Calculations on In12O28OsV3 in Imm2, orthorhombic with r²SCAN yield a volume of 12.1 Å³/atom.

With r2SCAN+D4, we obtain for NbSSe in P-3m1, trigonal a volume of 21.2 Å³/atom.